Simulation summary

According to PBEsol, the S_Sb defect (site 2 of 2) in triclinic In2PSb (P1) (1 in 9) (remark: doubtful) has a substitution energy E_sub of -0.5 eV. At the HSE06 level, the Al_Zn defect (site 1 of 4) in monoclinic MgZnSe2 (Cm) (1 in 8) (remark: doubtful) shows a substitution energy E_sub of 1.4 eV. At the LDA level, Se substituting for Sb in NaHgPbSb (F-43m) (1 in 8) (remark: doubtful: it includes the strain energy of another functional's geometry) shows a substitution energy E_sub of -0.5 eV. At the AM05 level, the Ge_As defect in orthorhombic Ba2CdAsBi (Cmc21) (1 in 6) (remark: doubtful: it includes the strain energy of another functional's geometry) shows a substitution energy E_sub of 1.5 eV. According to HSE06, the Mo_Au defect in A15 Ti3Au (1 in 8) (remark: doubtful: it includes the strain energy of another functional's geometry) has a substitution energy E_sub of 2.1 eV. At the r²SCAN level, the Sb_Cr defect in tetragonal Cr2B (1 in 16) shows a substitution energy E_sub of 3.0 eV. At the LDA level, the As_P defect (3-fold site) in hexagonal VNiP (P-62m) (1 in 9) (remark: doubtful: it includes the strain energy of another functional's geometry) shows a substitution energy E_sub of 1.2 eV. At the r²SCAN level, the Mg_Sn defect (4-fold site) in tetragonal Ba2Pd4Sn3Bi (P-4m2) (1 in 9) shows a substitution energy E_sub of 0.1 eV. At the r²SCAN+rVV10 level, the Sb_Te defect (site 3 of 3) in monoclinic Pb2SeTe (Pm) (1 in 6) shows a substitution energy E_sub of 1.3 eV. At the PBEsol level, the Al_Si defect (site 10 of 10) in monoclinic SnSi10C (Pm) (1 in 40) shows a substitution energy E_sub of 0.9 eV. According to HSE06+D3(BJ), the La_Sc defect in monoclinic ScSb3S6 (P21/m) (1 in 4) (remark: doubtful: it includes the strain energy of another functional's geometry) has a substitution energy E_sub of -0.9 eV. At the r²SCAN level, the C_N defect (next to 3 Hf and 3 Zr) in rhombohedral Hf3Zr5N8 (R-3m) (1 in 16) shows a substitution energy E_sub of 1.2 eV. According to HSE06, Bi substituting for Ge in CdSnGeO4 (Pmc21) (1 in 4) (remark: doubtful: it includes the strain energy of another functional's geometry) has a substitution energy E_sub of 0.8 eV. According to LDA, the S_O defect (3-fold site) in glaserite-type K3NaMo2O8 (P-3m1) (1 in 24) (remark: doubtful: it includes the strain energy of another functional's geometry) has a substitution energy E_sub of 2.6 eV. According to rVV10, the Sb_Te defect (site 2 of 2) in monoclinic Mo2SSe2Te (Cm) (1 in 4) has a substitution energy E_sub of 1.1 eV. According to optB86b-vdW, the Au_Si defect in cubic BaSi2 (P4332) (1 in 16) (remark: doubtful: it includes the strain energy of another functional's geometry) has a substitution energy E_sub of -0.8 eV. At the r²SCAN level, the Ni_Ir defect in rhombohedral SrIr2Zn (R-3m) (1 in 16) shows a substitution energy E_sub of 0.1 eV. At the PBEsol level, the Ca_Pd defect in 1T-PdTe2 (1 in 9) shows a substitution energy E_sub of 0.4 eV. According to r²SCAN, the S_Sb defect (site 2 of 4) in monoclinic CdGa4Sb4Se (Cm) (1 in 12) has a substitution energy E_sub of 0.2 eV. According to HSE06, Zr substituting for Nb in NbRuCo4 (F-43m) (1 in 4) (remark: doubtful: it includes the strain energy of another functional's geometry) has a substitution energy E_sub of -0.6 eV. At the LDA level, the Mn_Ga defect (site 3 of 4) in monoclinic InGa4N5 (Cm) (1 in 12) (remark: doubtful: it includes the strain energy of another functional's geometry) shows a substitution energy E_sub of 2.3 eV. At the SevenNet-l3i5 (machine-learned potential) level, the Ag_Pt defect in trigonal PtTe2 (P-3m1) (1 in 9) shows a substitution energy E_sub of 1.3 eV. At the PBEsol level, Zr substituting for Pt in L12 Pt3Ag (Pm-3m) (1 in 24) (remark: doubtful) shows a substitution energy E_sub of -3.3 eV. At the HSE06 level, the Lu_Sc defect in cubic ScRhCu4 (F-43m) (1 in 4) shows a substitution energy E_sub of 0.0 eV.